Computed values

Within rev-vdW-DF2 + harmonic transition-state theory, outward diffusion of O at the Si-terminated MnP-type RhSi(011) surface (axes b < a < c, the most weakly bound atom of an adsorbed layer of 5.1 O atoms/nm² (4 per cell), with the others left on the surface, from its most stable site up to 2.15 Å deep to that on the surface) (remark: not checked against measurements; the saddle leads to a state with a displaced host atom) is found to have a log10 k (k in s⁻¹) at 200 °C of 5.1, a log10 k (k in s⁻¹) at 300 °C of 6.4 and a log10 k (k in s⁻¹) at 400 °C of 7.4.
inward hopping of F atoms at the TiSi(210) surface with Si/Ti termination (axes b < c < a, 1.0 F atoms/nm², from its most stable site on the surface to that up to 2.15 Å deep) was studied in RPBE + harmonic transition-state theory on rescaled rev-vdW-DF2 geometries and vibrations (remark: not checked against measurements), where its log10 k (k in s⁻¹) at 200 °C equals -24.7, its log10 k (k in s⁻¹) at 300 °C equals -18.3 and its log10 k (k in s⁻¹) at 400 °C equals -13.8.
Within transition-state theory on r2SCAN+rVV10, the reaction Ta-N + H2 → Ta-H + H-N of one molecule with one Ta-N bond in amorphous-phase Ta3N5 (attack at Ta 6-fold coordinated by N, leaving N 3-fold coordinated by Ta at 94° and 172° to the reacting bond, one 2.2 Å bond chosen for low TS and product energies) (remark: not checked against measurements; a learned potential made the glass; the search is unsure in glasses with a metal; the attacked bond doesn't fully break; no tunnelling or back reaction) is found to have a log10 of the first-order rate constant in s⁻¹ at 400 °C for a molecule adjacent to the bond of 11.0, a log₁₀ k_eff (effective rate per bond in s⁻¹, equilibrium with 1 bar gas, 400 °C) of 0.6, a log10 of the first-order rate constant in s⁻¹ at 900 °C for a molecule adjacent to the bond of 11.6 and a log₁₀ k_eff (effective rate per bond in s⁻¹, equilibrium with 1 bar gas, 900 °C) of 3.1.
Within transition-state theory on r2SCAN+rVV10, the reaction As-Se + HF → As-F + H-Se of one molecule with one As-Se bond in amorphous-phase As2Se3 (one bond selected for low ETS, r = 2.41 Å, CN(attacked As) = 3 Se, CN(leaving Se) = 2 As, θ(As–Se–As) = 89°) (remark: not checked against measurements; a learned potential made the glass; may be several orders of magnitude too high; no tunnelling or back reaction) is found to have a log10 of the first-order rate constant in s⁻¹ at 25 °C for a molecule adjacent to the bond of -2.7 and a log₁₀ k_eff (effective rate per bond in s⁻¹, equilibrium with 1 bar gas, 25 °C) of -2.8.